Calculated properties

r2SCAN run on Sr2PtGe (P21/m) finished: bulk modulus B_0 = 46 GPa
r2SCAN run on Y8RhZn2 (C2/m) finished: bulk modulus B_0 = 53 GPa
r2SCAN+U run on Sr3CaCoO6 (R-3c) finished: bulk modulus B_0 = 113 GPa
r2SCAN run on Li2HfS3 (C2/m) finished: bulk modulus B_0 = 52 GPa